Task: estimate the r2SCAN+rVV10 result for the band of the symmetric C-O stretch of O bonded to C and Hf (mixed with the C-C stretch of C bonded to C and two O; skeletal bend at C bonded to C and two O; one mode per cell) at the reacting site after the step OH* + CF3COOH → O2CCF3* + H2O on hydroxylated monoclinic HfO2(-111), with 2.3 terminal OH and 2.3 bridging OH per nm² (1.3 nm² cell) (remark: not checked against measurements; the product may have lower forms).
Answer: IIR per cell (E ⊥ surface) 37 km/mol

Q: What does r2SCAN+rVV10 give for a free-standing (111) film of 8 cation layers cut from cubic P-43m ZrO2 (bare, held to its symmetry) (remark: this method missed its lab check; keeps its phase only while its symmetry is held)?
A: The relative change in interlayer spacing from the bulk value for cation layers 1 and 2 (layer 1 at the face with the higher vacuum level) is -1.6 %, the relative change in interlayer spacing from the bulk value for cation layers 2 and 3 (layer 1 at the face with the higher vacuum level) is 0.1 %, the relative change in interlayer spacing from the bulk value for cation layers 3 and 4 (layer 1 at the face with the higher vacuum level) is 0.0 %, the relative change in interlayer spacing from the bulk value for cation layers 4 and 5 (layer 1 at the face with the higher vacuum level) is 0.0 %, the relative change in interlayer spacing from the bulk value for cation layers 5 and 6 (layer 1 at the face with the higher vacuum level) is 0.0 % and the relative change in interlayer spacing from the bulk value for cation layers 6 and 7 (layer 1 at the face with the higher vacuum level) is 0.1 %.

Task: estimate the HSE06-D3(BJ)//r2SCAN+rVV10 with a ωB97M-V cluster correction result for the etch step (*Ge)GeCl3 → *GeCl + GeCl2(g) (GeCl2 leaving; once the site has reacted with 2 Cl2) on Ge(100)-(2×1) surface with every surface dimer terminated by one Cl per atom (1.28 nm² surface cell) (remark: r2SCAN+rVV10 missed its lab check on desorption; includes the strain of a crowded layer).
Answer: energy change of reaction through to fully separated products 0.16 eV and desorption energy of the product molecule 0.36 eV

Q: What does r2SCAN-D4//ωB97X-D3(BJ) give for the gas-phase dissociative electron attachment e⁻ + IrCp(CO)(CNMe) → Ir(CO)(CNMe) + Cp⁻ (CNMe: methyl isocyanide) (remark: not checked against measurements)?
A: The Eth (thermochemical, 0 K) is 2.10 eV.

Task: estimate the DFT (r2SCAN) result for a regular arsenic-arsenic bond near the interface of Al2O3 with the arsenic-terminated (001) face of In0.5Ga0.5As (1.2 Å into the In0.5Ga0.5As from interface 1, the upper As-terminated (001) face of In0.5Ga0.5As against Al2O3, total charge 0, reaction: among the atoms of As-As + H2, a step that breaks As-As and H-H and forms As-H and As-H) (remark: one path at one site in one model; a more direct path may be much lower; not checked against measurements).
Answer: ETS − EIS 0.97 eV and ETS − EFS 0.64 eV

Q: What does LC-ωPBE-D3(BJ)/SMD//B3LYP-D4 give for the wet-etch step in which aqueous HF2⁻ breaks the Si-Sn bond of the SiGeSn cluster model SiF3-SnH3 (plus 3 explicit H2O, etchant conc. 1 M, proceeding associatively) (remark: this method missed its lab check; no saddle was found, so a constrained structure stands in for it)?
A: The Gibbs free energy of the first transition state (Si-F bond formation) relative to the separated reactants at 25 °C is 26.7 kJ/mol.

Q: What does rev-vdW-DF2 give for dissociation of adsorbed SiH2 into SiH* and H* on Si-terminated Mo3Si(110) (remark: this method missed its lab check; the top lies below the separated reactants or products)?
A: The energy barrier for the surface reaction from the adsorbed initial state is 0.18 eV.

Q: What does rev-vdW-DF2//r2SCAN+rVV10 give for the removal of one surface atom as SiCl4(g) on H-passivated Si(110) (one H per top Si atom) in which 9.6 H/nm² have been swapped for Cl (1.25 nm² surface cell) (remark: not checked against measurements; an upper bound)?
A: The energy of removal at the most favourable site found, using surface ligands where any are needed is 2.68 eV.

Q: What does optB88-vdW//rev-vdW-DF2 give for BHBr2* on Mo(321) (remark: the same calculation in rev-vdW-DF2 missed its lab check)?
A: The adsorption energy E_ads (negative = bound) is -2.76 eV and the formation energy E_f with respect to gaseous HBr, BH3 and H2 is -4.33 eV.

Q: What does PBE0-D3(BJ)/SMD//B3LYP-D4 with no outer waters give for the aqueous conversion of [In(HP2O7)(OH)(H2O)3]⁻ (octahedral, singlet, ligand bound by 2 phosphoryl O, protonated at phosphoryl O) to [In(H2P2O7)(OH)2(H2O)2]⁻ (octahedral, singlet, ligand bound by 2 phosphoryl O, protonated at phosphoryl O ×2) (balanced by liquid water; ligand, in any protonation state: pyrophosphate) (remark: not checked against measurements)?
A: The standard Gibbs energy change (ΔG°, 25 °C) is -0.8 kJ/mol.

Task: estimate the rev-vdW-DF2 result for CH3C(N)NC(CH2)CH2O* → CH3C(N)NC(CH2)CHO* + H* on Cu(111) (remark: not checked against measurements).
Answer: surface reaction energy ΔE, each adsorbate in its own cell 0.39 eV

Task: estimate the transition-state theory on r2SCAN+rVV10 (no better than guessing on published processes) result for the initial uptake of tricarbonyl(trimethylenemethane)ruthenium after the inhibitor bis(dimethylamino)dimethylsilane (100 Pa; a full layer wherever it stays) on bare Ru(0001) versus amorphous Si3N4 with 4.3 NH2 and 4.3 NH per nm² (precursor at 10 Pa) (remark: this method missed its lab check on sticking probabilities; first steps on ideal surfaces, not a film's selectivity; one patch of a glass that a learned potential made; the limits are for a further step that takes 1 s or no time; the slab has a lower form; this approach missed its lab check on selectivity; uptake on Ru(0001) may be too high).
Answer: lower limit of log_10[R_uptake(Ru(0001))/R_uptake(Si3N4)] at 150 °C 1.3, lower limit of log_10[R_uptake(Ru(0001))/R_uptake(Si3N4)] at 250 °C 0.9, lower limit of log_10[R_uptake(Ru(0001))/R_uptake(Si3N4)] at 350 °C 0.7, upper bound for the uptake rate on Ru(0001) relative to that on Si3N4, as log10, at 150 °C 5.4, upper bound for the uptake rate on Ru(0001) relative to that on Si3N4, as log10, at 250 °C 6.0 and upper bound for the uptake rate on Ru(0001) relative to that on Si3N4, as log10, at 350 °C 4.8

Task: estimate the DFT (r2SCAN) result for a F-for-P substitution in 3C-GaP (defect charge +2, F relaxes away from the ideal site).
Answer: F displacement from the ideal lattice site 0.67 Å

Q: What does r2SCAN ΔSCF on r2SCAN+rVV10 geometries give for an N atom (bonded to 2 C and Si, and to Ru of the surface) of intact adsorbed SiMe3(NEt2) on bare (0001)-oriented ruthenium surface (areal coverage of 0.99 per square nanometer) (remark: its lab check passed, but had no case like this)?
A: The N 1s core-electron binding energy (CEBE) from EF on a scale anchored to one measured line is 399.08 eV.

Q: What does HSE06-D3(BJ)//r2SCAN+rVV10 give for the etch reaction InF3(s) + 2 HCOOH(g) → InF(HCOO)2(g) + 2 HF(g) of InF3 (bulk) in R-3c (remark: only r2SCAN+rVV10 has a lab check's verdict)?
A: The overall reaction energy, normalized per atom removed is 2.29 eV.

Task: estimate the DFT (LDA) result for SrTiO3 with the perovskite structure ((001) film at +3% biaxial strain, space group Ima2) (remark: not checked against measurements).
Answer: strain energy E_strain relative to the zero-stress cell 80.1 meV per formula unit and average in-plane normal stress (positive in tension) 6.7 GPa